DFT results

| formula | space group | functional | result |
|---|---|---|---|
| LiMn(PO4)(OH) | P-1 | r2SCAN+U | Mn 3d orbital occupancy per atom 4.9; occupied Mn 3d band center relative to the valence band maximum -3.70 eV; H 1s orbital occupancy per atom 0.3; occupied H 1s band center relative to the valence band maximum -6.74 eV; P 3p orbital occupancy per atom 1.0; occupied P 3p band center relative to the valence band maximum -5.75 eV |
| C$_{6}$H$_{18}$Cl$_{2}$MnN$_{18}$O$_{4}$ | P3 | r2SCAN+rVV10 | Mn 3d orbital occupancy per atom 5.2; occupied Mn 3d band center relative to the valence band maximum -1.89 eV; C 2p orbital occupancy per atom 2.0; occupied C 2p band center relative to the valence band maximum -6.67 eV; O 2p orbital occupancy per atom 4.6; occupied O 2p band center relative to the valence band maximum -4.75 eV |